{"compound": "CsAgSnF6", "space_group": "P312", "method": "r2SCAN with spin–orbit coupling", "valence spin splitting [meV]": 5, "conduction spin splitting [meV]": 0.00}